DFT results

HSE06+D3 gives calcium scandium selenide (CaSc2Se4) (space group R-3m) a magnetic moment per atom of 0.00 μB per atom.